formula & symmetry & case & method & remark & energy relative to the I212121 order [meV/atom] \\
\hline
GeSSe & #5 & C2 ordering & HSE06+D3(BJ) & doubtful: it includes the strain energy of another functional's geometry & 1.272 \\
SiGe & #51 & - & Tersoff (force field) & - & 0.572 \\
Cd$_2$SSe & #115 & P-4m2 ordering, 33% unlike pairs & Stillinger-Weber (force field) & - & 1.189 \\
GaAgSSe & #7 & P1 ordering, 50% unlike pairs & DFT-HSE06 & doubtful: it includes the strain energy of another functional's geometry & 3.619 \\